Calculated properties

BaY2SnSe6 (Pnnm, No. 58) was studied in r2SCAN, where its enthalpy of formation equals -1.61 eV atom⁻¹.
ZnAu2GeS4 (I-4, No. 82) was studied in r2SCAN, where its enthalpy of formation equals -0.29 eV atom⁻¹.
Within r2SCAN+rVV10, Cu2P2O7 (cupric pyrophosphate) (P-1, No. 2) is found to have an enthalpy of formation of -1.82 eV atom⁻¹.
Within r2SCAN+rVV10, (BF3)(PF3) (P2_1, No. 4) is found to have an enthalpy of formation of -2.76 eV atom⁻¹.